First-principles data

Within CCSD(T)//ωB97X-D3(BJ), the PtBr⁻ + O dissociation channel of electron attachment to an isolated PtOBr molecule (remark: not checked against measurements; some of this molecule's thresholds have a large triples correction; includes a large, rough spin-orbit shift; a ground state's spin is unsure) is found to have a thermochemical onset at 0 K of 1.57 eV.
Within r2SCAN-D4//ωB97X-D3(BJ), the gas-phase dissociative ionization e⁻ + Mo(CO)2(NH3) → Mo(CO)2⁺ + NH3 + 2 e⁻ (remark: not checked against measurements; a ground state's spin is unsure) is found to have a thermochemical onset at 0 K of 8.53 eV.
the CClBr2⁻ + F dissociation channel of electron attachment to an isolated CFClBr2 molecule was studied in CCSD(T)//ωB97X-D3(BJ) (remark: not checked against measurements), where its thermochemical onset at 0 K equals 2.14 eV.
Within CCSD(T)//ωB97X-D3(BJ), the gas-phase dissociative ionization e⁻ + SnFBr → SnF + Br⁺ + 2 e⁻ (remark: not checked against measurements) is found to have a thermochemical onset at 0 K of 15.12 eV.
the gas-phase ion-pair formation e⁻ + ZnCl(OPh) → ZnCl⁻ + OPh⁺ + e⁻ was studied in B2GP-PLYP-D3(BJ)//ωB97X-D3(BJ) (remark: not checked against measurements), where its thermochemical onset at 0 K equals 9.38 eV.
the gas-phase ion-pair formation e⁻ + BMe2(NH2) → BMe(NH2)⁺ + CH3⁻ + e⁻ was studied in r2SCAN-D4//ωB97X-D3(BJ) (remark: not checked against measurements), where its thermochemical onset at 0 K equals 10.41 eV.
the gas-phase dissociative electron attachment e⁻ + ZnMe(NMe2) → Zn(NMe2) + CH3⁻ was studied in PBE0-D3(BJ)//ωB97X-D3(BJ) (remark: not checked against measurements), where its thermochemical onset at 0 K equals 3.21 eV.
the gas-phase dissociative ionization e⁻ + Co(SiH3)(CO) → Co(SiH3)⁺ + CO + 2 e⁻ was studied in r2SCAN-D4//ωB97X-D3(BJ) (remark: not checked against measurements), where its thermochemical onset at 0 K equals 9.46 eV.